Simulation summary

According to RPBE, Cd1 Cs1 Se3 Y1 in Cmcm (remark: doubtful: it includes the strain energy of another functional's geometry) has a formation energy of -1.34 eV/atom.
Experimentally, WO2 (monoclinic, P21/c) has a formation enthalpy of -589.5 kJ/mol (298 K). At the r²SCAN level, WO2 in R3m (remark: doubtful: it includes the strain energy of another functional's geometry) shows a formation energy of -2.05 eV/atom.
At the PBE level, Ge2Sc2Te5 in P-3m1 (remark: doubtful: it includes the strain energy of another functional's geometry) shows a formation energy of -0.67 eV/atom.
At the PET-OMat-S (machine-learned potential) level, S1 Zr1 in P6₃/mmc shows a formation energy of -1.61 eV/atom.
According to LDA, H4 Hf1 V2 in I4₁/a (remark: doubtful: it includes the strain energy of another functional's geometry) has a formation energy of -0.47 eV/atom.
When Rb2SnCl6 (Fm-3m) is measured, the formation enthalpy is -1529 kJ/mol, or -1.761 eV/atom (single crystal, 298 K). At the LDA level, vacancy-ordered double perovskite Rb2SnCl6 in Fm-3m (remark: doubtful: it includes the strain energy of another functional's geometry) shows a formation energy of -1.69 eV/atom.
At the PBEsol level, BaLaGaO4 in P212121 (remark: doubtful: it includes the strain energy of another functional's geometry) shows a formation energy of -2.86 eV/atom.
At the PBE+D3(BJ) level, a 2D sheet of Hf1 S1 Se1 in R3m (layer count 1) shows a formation energy of -1.23 eV/atom.